Calculated properties

crystal; space group; functional; result
monoclinic La4PtS7; C2/m, monoclinic; DFT (r2SCAN); "reflectance (450 nm) 27 %; reflectance (550 nm) 22 %; reflectance (633 nm) 20 %; reflectance (650 nm) 20 %"
cubic La2AgGa; Fm-3m, cubic; DFT (r2SCAN); "log moment slope with log volume -4.79; hydrostatic bulk modulus 54.0 GPa"
orthorhombic ScZr5Al6; Immm, orthorhombic; DFT (r2SCAN); "colour CIELAB (L*) 75; colour CIELAB (a*) 1; colour CIELAB (b*) 1; colour CIELAB (C*) 2"
Ce2TiReN6; P21/c; DFT (r2SCAN); "electrons per atom (filled shells, Re 5d) 4.2; band centre from the Fermi level (filled shells, Re 5d) -5.29 eV; electrons per atom (filled shells, N 2p) 3.9; band centre from the Fermi level (filled shells, N 2p) -3.58 eV"